DD-PBE0 on HSE06 geometries gives a defect pair of a Hf-for-Si substitution and a Hf-for-Si substitution (Hf(Si)–Hf(Si)) in β-Si3N4 (P63/m) (charge -1, spin 1/2, about C1 symmetry, nucleus: Si with 4 N at 1.68 to 1.75 Å, 3.0 Å from the atom with the most spin) a spin-up minus spin-down electron count in the atom's Voronoi cell of 0.073 electrons.
PBE0-D3(BJ)/SMD//B3LYP-D4 predicts that the aqueous cleavage of the Si-Sb bond of SiH2(OH)-SbH2 (a cluster model of antimony-doped silicon) by F⁻ with NH4⁺ (associative mechanism, 3 additional explicit waters, preformed etchant complex at 1 mol/L) (remark: this method missed its lab check) has a relative Gibbs energy of the pre-reactive complex (25 °C, separated reactants as zero) of 15.4 kJ mol⁻¹, a free-energy difference at 25 °C (first intermediate, an adduct, minus separated reactants) of 20.9 kJ mol⁻¹, a free energy of intermediate 2, with the bond cleaved and a new group on the centre, relative to the isolated reactants at 25 °C of 10.3 kJ mol⁻¹, a free energy of the H-transfer transition state TS3 relative to the isolated reactants at 25 °C of 23.0 kJ mol⁻¹ and a ΔG(separated reactants → product complex) at 25 °C of -35.9 kJ mol⁻¹.
harmonic transition-state theory on RPBE//rev-vdW-DF2 predicts that the reaction Al(EtCp)* → Al* + (EtCp)* on Al-terminated Ni2Al3(10-11) (remark: DFT didn't follow the whole path) has a 200 °C forward rate constant, log10(k/s⁻¹) of -0.5, a 300 °C forward rate constant, log10(k/s⁻¹) of 1.6, a 400 °C forward rate constant, log10(k/s⁻¹) of 3.0, a log₁₀(k_−1/s⁻¹), reverse step, per site with θ = 1 for each reacting adsorbate, T = 300 °C of 0.6 and a log₁₀ of the surface reaction probability per collision from the gas phase at 300 °C of -5.3.
r2SCAN + T-matrix and Boltzmann transport gives an As-for-O substitution (As(O)) in monoclinic HfO2 (P21/c) (3-fold O site, q = +1, relaxed to an off-site As_i–V_O-like geometry, no phonon–carrier scattering, defect density 1e20 cm⁻³, isotropic average) (remark: this method missed its lab check on dopants that give free carriers; the defect's scattering is probably a little low; the host's anharmonic force constants fit less well than usual) a lattice thermal conductivity at 300 K with defect scattering from force-constant changes only of 9.60 W m⁻¹ K⁻¹.
RPBE//rev-vdW-DF2 gives the reaction IrCl3* → IrCl2* + Cl* on Ir(111) precovered with 9.7 O per nm² (1.03 nm² cell) (remark: the layer rearranges into a higher form than its reference, and a lower one may exist; the search may have missed a lower arrangement of the layer) an ETS − EIS, with the adsorbed reactant as initial state of 0.51 eV, an energy of the activated complex relative to the reactant in the gas phase of -0.34 eV and a difference in gas-referenced transition-state energy between the covered and clean surfaces (covered − clean) of 2.28 eV.
HSE predicts that an O vacancy near the interface of Al2SiO5 on GaN(0001) (1.5 Å into the amorphous Al2SiO5 from interface 2, the N face, (000-1), of GaN against Al2SiO5, at a site bonded to 2 Al + 1 Si) (remark: one site in one model; a metastable level; this method missed its lab check) has an Et − Ev (+1/0), GaN of 2.07 eV, a trap level (+1/0) below EC of GaN of 1.14 eV, a +1/0 trap level above the valence band edge of amorphous Al2SiO5 of 3.00 eV and a trap level (+1/0) below EC of a-Al2SiO5 of 2.72 eV.
GGA-PBEsol predicts that the band of the Si-O stretch of O bonded to Hf and Si (mixed with the rock of CH3 bonded to C; one mode per cell) at the reacting site after the step O-HfCl3* + iPrOH → O-HfCl2(OiPr)* + HCl (earlier: HfCl4 binds at O-H and loses Cl as HCl) on OH-terminated α-cristobalite SiO2(101) with 4.9 single Si-OH groups per nm² (in-plane cell area of 1.6 nm²) (remark: not checked against measurements; another conformer than in r2SCAN+rVV10; the product may have lower forms; rough, from few k-points) has an in-plane IR intensity per cell (x + y) of 130 km/mol.
PBEsol on r2SCAN geometries gives vacancy-mediated migration of Al in HfB2 (P6/mmm) (Hf-site substitutional–vacancy pair, vacancy also on the Hf site) (remark: the same calculation in r2SCAN missed its lab check; may not be converged with the cell's size; an upper bound; a lower path may be missing) an activation energy of diffusion at a fixed vacancy concentration of 5.59 eV.
RPBE//rev-vdW-DF2 predicts that the reaction Ni(CH3CH(CH2)CH3)(tmeda)Cl* → Ni(tmeda)Cl* + CH3CH(CH2)CH3* on Al-terminated NiAl(100) (tmeda: tetramethylethylenediamine) (remark: no saddle, as the path falls straight to the products; further bonds break past the saddle) has a barrier along the proposed path, relative to the adsorbed reactant of 0.20 eV.
r2SCAN+rVV10 on rescaled rev-vdW-DF2 geometries gives substitutional Pd at a top-layer Sc site of the Sc-terminated ScSi(010) surface (axis convention c < a < b) (remark: the same calculation in rev-vdW-DF2 missed its lab check on pure metals) a Pd-for-Sc substitution energy vs. solid palladium and scandium of 0.99 eV and an E_segr from a like site at 4.8 Å depth to this site (negative if exothermic) of -0.72 eV.
HSE06 at r2SCAN's lattice gives a defect pair of an O-for-As substitution and a B-for-Ga substitution (O(As)–B(Ga)) in zinc blende GaAs (charge +1, Cs symmetry, local vibrational mode: the highest of 4, mainly a stretch of O-B) (remark: the structure may be metastable in r2SCAN) a harmonic wavenumber for a supercell of 64 lattice sites with single-k-point sampling of 1320 1/cm.
LAK on r2SCAN geometries predicts that an O atom (bonded to 1 In and 2 Ga at 1.84 to 2.25 Å) in amorphous In-Ga-Zn oxide (In:Ga:Zn = 2:3:1) (defect-free, quenched sample 7) (remark: such values missed their lab check; a learned potential made the glass; the sign means little, as η is near 1) has a ¹⁷O C_Q of -5.22 MHz.
ωB97M-V//r2SCAN+rVV10 predicts that the reaction Mg* + F* + Hacnac(g) → Mg(acnac)* + HF(g) (acnac = 4-iminopent-2-en-2-olate) at a top Mg atom (originally bonded to 5 F) on (110) MgF2 (surface area of 1.58 nm² per cell) (remark: not checked against measurements) has a reaction energy of the ligand's uptake of -0.22 eV.
transition-state theory on RPBE predicts that an isolated Sn adatom at the A-type step (square microfacet) of Ni(111) (remark: the same calculation in r2SCAN+rVV10 missed its lab check on barriers; only a scale, as the barrier is under 3 kT) has a terrace hopping rate per path at 25 °C of 1.1e+11 s⁻¹, a terrace hopping rate per path at 100 °C of 1.7e+11 s⁻¹, a terrace hopping rate per path at 250 °C of 3e+11 s⁻¹ and a terrace hopping rate per path at 400 °C of 4e+11 s⁻¹.
HISS predicts that interstitial H in amorphous In2O3 (in cells of 150 atoms) (EF = E_CBM, μ = ½E(H2)) (remark: a learned potential made the glass; the activation energy is too high, to judge by measurements on In-Ga-Zn oxides) has a standard deviation across samples of the minimum formation energy plus long-range diffusion barrier, charge +1 of 0.07 eV.
BEEF-vdW on rescaled rev-vdW-DF2 geometries gives S absorbed interstitially beneath the Ni-terminated (100) surface of δ-phase Ni2Si (axis convention b < a < c, θ(S) = 1.9 nm⁻², preferred site 0–2.15 Å deep) (remark: the same calculation in rev-vdW-DF2 missed its lab check on pure metals; a host atom moved far off its site) a relative energy vs. surface S of 2.60 eV.
r²SCAN gives zinc blende AlN co-doped with 8.33% Li and 8.33% Ta on the cation sites (fully relaxed, single Al40Li4Ta4N48 SQS) (remark: not checked against measurements) a cell length a of 4.424 Å.
r²SCAN gives C at the Si site near the SiO2/polar 4H-SiC interfaces, model no. 3 (1.6 Å into the 4H-SiC from interface 2, the C face, (000-1), of 4H-SiC against SiO2, at a site bonded to 4 C, Fermi level at the VBM of 4H-SiC, against graphite and Si) (remark: one site in one model; includes a wider rearrangement of the stack; not checked against measurements) an E_form(q = -2) of 7.41 eV.
HSE06//r2SCAN+rVV10 predicts that the reaction Br(g) → Br(surface) on initially clean InP(110) after adsorption of 2.7 Br atoms per nm² (surface area of 1.47 nm² per cell) (remark: r2SCAN+rVV10 missed its lab check on metals; a rebuilt layer, which a real surface needn't reach) has an average reaction energy from zero to this coverage of -2.70 eV.
GGA-PBEsol gives diffusion of the pair of substitutional Cl and a vacancy on Rh sites along the Σ5 (310)[001] symmetric tilt grain boundary in CsCl-type RhAl (remark: not checked against measurements) an Em along [001] of 2.07 eV, an Em along [1-30] of 4.60 eV, a lowest-direction migration energy relative to bulk of -1.63 eV and a migration barrier in the easiest direction minus the bulk's, plus the segregation energy of -3.74 eV.
r2SCAN+rVV10 gives the reaction Zn-O + H2 → Zn-H + H-O of one molecule with one Zn-O bond in ZnSnO3 in the amorphous state (one 2.06 Å bond picked as representative, attacked Zn with 5 O and leaving O with 2 Sn + 2 Zn at 104°/109°/110° to the bond, molecule alongside, before reacting) (remark: a learned potential made the glass) a net Bader charge of the zinc atom under attack of 1.32 e, a Bader effective charge of the departing O atom of -1.27 e, a Bader charge of the molecule-derived attacking H of -0.04 e and a Bader charge of the transferred hydrogen of 0.02 e.
HSE gives wurtzite ZnO doped with Sn (2.08% of cation sites), charge-compensated by cation vacancies (2.08% of cation sites) (fully relaxed, single Zn46SnO48 SQS) (remark: not checked against measurements) a cell length a of 3.263 Å and a c-axis lattice constant of 5.212 Å.
HSE06 (relaxed in HSE06) gives hydrogen interstitial defect in amorphous In-W-Zn oxide of metal composition In:W:Zn = 3:1:2 (155-atom supercell, sample 3, EF at the CBM, referenced to ½H2) (remark: a learned potential made the glass; the activation energy is too high, to judge by measurements on In-Ga-Zn oxides) an E_f + Em (lowest formation energy, long-range migration barrier), q = +1 of 0.55 eV.
r2SCAN ΔSCF on r2SCAN+rVV10 geometries predicts that an In atom (bonded to 3 I, and to 3 O of the surface) of intact adsorbed InI3 on hydroxylated α-Al2O3(0001), with 15.3 bridging OH per nm² (coverage 0.73 per nm²) (remark: its lab check passed, but had no case like this; its calibration, in a metal, may not carry over) has an In 3d5/2 BE (vs. E_vac of the adsorbate-free surface, one-point calibration to experiment) of 449.19 eV.
RPBE ΔSCF on r2SCAN+rVV10 geometries gives a Si atom (in C2H6ClSi; bonded to 2 C and Cl, and to Si of the surface) of reacted SiMe2Cl2 (split into C2H6ClSi (on Si and Ti) and Cl (on Ti)) on clean C54-TiSi2(001) slab (0.64 nm⁻² coverage) (remark: not checked against measurements; the thin slab distorts; the surface is metastable, as it has a lower form; other products may be lower) a core-level Si 2p3/2 binding-energy shift (relative to Si bonded to 2 C and 2 Cl in gaseous SiMe2Cl2, after adding the adsorbate-free surface's work function) of -3.39 eV.
rev-vdW-DF2 gives an ordered monolayer of the phosphonic acid C12H27O3P (R-PO(OH)2 → RPO3* + H2, R = dodecyl) on (111) face of bare platinum (2-molecule cell, 4.28 molecules/nm²) (remark: this kind of calculation missed its lab check) a film thickness from the topmost atom of the uncoated substrate to the topmost atom of the monolayer, ignoring hydrogen of 14.4 Å.
rev-vdW-DF2 gives Hf(cyclo[CCHCHCHCH])Cp adsorbed on Si-terminated HfSi(210) (axes b < c < a) a q_Bader(ads) of -0.57 e, a work-function difference between the surface with and without the adsorbate, one adsorbate per 2.14 nm² of -0.74 eV and a maximum harmonic vibrational wavenumber of the adsorbate of 3163 1/cm.
RPBE//rev-vdW-DF2 gives MoCl4 on H-precovered Mo(321) (10.8 H/nm²) (in-plane cell area 1.11 nm²) (remark: the same calculation in rev-vdW-DF2 missed its lab check on clean surfaces; an adsorbed state may be short-lived; it may split as it lands) a chemisorption or physisorption energy (negative if bound) of -2.38 eV and a ΔΔE_ads vs. clean surface (positive = weaker binding) of 1.48 eV.
PBEsol ΔSCF on r2SCAN geometries gives a Si atom (bonded to 3 O at 1.63 to 1.68 Å and 1 N at 1.65 Å; bonded to the added N; 4.6 Å into the amorphous SiO2 from the electrode's outer plane) at N on O's site (4.4 Å into the amorphous SiO2 from the electrode's outer plane) in a stack of amorphous SiO2 film with Ru(0001) top and bottom electrodes and 1.1 × 10¹⁴ cm⁻² of extra oxygen (remark: atoms' shifts narrowly missed their lab check; one small model of the interface; the frozen core made Si's shifts 12% too large in test molecules) a change in the same atom's Si 2p binding energy on introducing the defect of -2.49 eV, a Si 2p ΔBE, initial-state part (with defect minus without, same atom) of -1.54 eV and a final-state contribution to the Si 2p core-level shift relative to the same atom without the defect of -0.95 eV.
PBEsol on HSE06 geometries gives Si on Zr's site next to Y on Zr's site in monoclinic ZrO2 (P21/c) (charge 0, spin 1/2, about C1 symmetry, nucleus: Zr with 7 O at 2.05 to 2.27 Å, 2.27 Å from the atom with the most spin) (remark: a lower, rearranged state exists) a quadrupolar coupling constant of ⁹¹Zr of -26.0 MHz and a spin-up minus spin-down electron count in the atom's Voronoi cell of -0.005 electrons.
RPBE//r2SCAN+rVV10 predicts that the etch step *Al + *OH + HCl(g) + H2O(g) → *Al-Cl + H2O(g) + H2O(g) (HCl turning OH into H2O, with H2O as the proton's relay) on (0001) surface of AlN with 3/4 of the first-layer aluminum atoms bonded to OH and 1/4 to H2O (simulation cell of 1.00 nm²) (remark: not checked against measurements; the polar slab has an unscreened field; the surface is metastable, as it has a lower form) has a coadsorption energy E_coads of both reactant molecules (negative = bound) of -0.22 eV.
HSE06 + transition-state theory with a kT/h prefactor gives a Si dangling bond (backed by three O) near the interface of SiO2 on Si(001) under 1.5% biaxial compression (3.6 Å into the amorphous SiO2 from interface 2, total charge 0, reaction: Si• + H2 → Si-H + H) (remark: one path at one site in one model; an end point may not be fully relaxed; this method missed its lab check) a log10(k_forward [s⁻¹]), ZPE included, at 125 °C of 8.6 and a log10(k_forward [s⁻¹]), ZPE included, at 400 °C of 10.6.